{"formula": "CuGaC4P2N2", "sg": "Cmm2", "xc": "GAM", "remark": "doubtful: it includes the strain energy of another functional's geometry", "E_mix (ref. CuGaC4N4 and CuGaC4P4, both P-43m) [meV/atom]": -33.93}
{"formula": "rhombohedral GaCuC4P3N", "sg": "R3m", "xc": "r2SCAN", "remark": "doubtful: the cell and its end members may not have kept one structure", "E_mix (ref. CuGaC4N4 and CuGaC4P4, both P-43m) [meV/atom]": -28.20}